Simulation summary

compound & space group & system & functional & result \\
\hline
Pt3Ta2S2Se8 & C2/m & - & rev-vdW-DF2 & DOS within ~0.4 eV of EF 0.330 states/eV per atom \\
Cd3Au7 & C2/m & - & N12 & DOS within ~0.4 eV of EF 0.279 states/eV per atom \\
Nb4Ti (100) & C2/m & film thickness 6.7 Å & DFT-HSE06 & DOS within ~0.2 eV of EF 0.859 states/eV per atom \\
NbK7As4 & Pmn2_1 & Sr replacing K (SrK) (3-fold site), 1 in every 14 substituted & DFT-r2SCAN & total spin magnetic moment of the cell 1 μB; largest single-site spin moment (m_max) 0.167 μB \\